DFT results

Calculations on the reaction O-SiMe2(NMe2)* → O-SiHMe2* + MeN=CH2 (β-hydride elimination; following O-H* + SiMe2(NMe2)2 → O-SiMe2(NMe2)* + HNMe2; the grafted Si is bonded to one O of the surface) on α-cristobalite SiO₂(101) with 4.9 single Si-OH groups per nm² (lateral cell area of 1.63 nm²) with transition-state theory on rev-vdW-DF2//r2SCAN+rVV10 (remark: not checked against measurements) yield a log10 of the rate constant in s⁻¹ at 100 °C of -31.0, a log10 of the rate constant in s⁻¹ at 200 °C of -21.5, a log10 of the rate constant in s⁻¹ at 300 °C of -15.3 and a log10 of the rate constant in s⁻¹ at 400 °C of -11.0.
Calculations on the reaction N-H* + SiMe2(NMe2)2 → N-SiMe(NMe2)2* + CH4 (first ligand exchange) on β-Si3N4(0001) with 6.0 NH2 and 6.0 NH per nm² (1.50 nm² cell) with transition-state theory on rev-vdW-DF2//r2SCAN+rVV10 (remark: r2SCAN+rVV10 missed its lab check on barriers) yield a base-10 logarithm of the rate constant (s⁻¹) at 100 °C, with the adsorbed state as the initial state of -23.3, a base-10 logarithm of the rate constant (s⁻¹) at 200 °C, with the adsorbed state as the initial state of -15.9, a base-10 logarithm of the rate constant (s⁻¹) at 300 °C, with the adsorbed state as the initial state of -11.1 and a base-10 logarithm of the rate constant (s⁻¹) at 400 °C, with the adsorbed state as the initial state of -7.7.
With transition-state theory on HSE06-D3(BJ)//r2SCAN+rVV10 with a ωB97M-V cluster correction, we obtain for the etch step (*Si)SiF3 + HF(g) + H2O(g) → *SiH + H2O(g) + SiF4(g) (HF breaking the last Si-Si back bond, with H2O as the proton's relay) on Si(111) surface with each topmost Si atom bonded to one H atom (1.15 nm² slab model) (remark: r2SCAN+rVV10 missed its lab check on barriers; a lower path may exist) a log10 of the forward rate constant (s⁻¹) at 25 °C, starting from the adsorbed reactant of -16.5, a log10 of the forward rate constant (s⁻¹) at 250 °C, starting from the adsorbed reactant of -4.9 and a log10 of the forward rate constant (s⁻¹) at 600 °C, starting from the adsorbed reactant of 1.2.
With transition-state theory on rev-vdW-DF2//r2SCAN+rVV10, we obtain for the etch step *AlBr + *Br → AlBr2(g) (the Al is an adatom, and takes Br from the terrace) on Al(111) with 3.6 Br per nm² on its terrace (1.10 nm² cell) (remark: not checked against measurements; another form of the site takes a further ligand with no barrier; the products lie above the transition state; the saddle may be that of another motion) a log10 of the barrier-crossing rate constant in s⁻¹ from the initial state, 25 °C of 11.3, a log10 of the barrier-crossing rate constant in s⁻¹ from the initial state, 250 °C of 11.7 and a log10 of the barrier-crossing rate constant in s⁻¹ from the initial state, 600 °C of 11.9.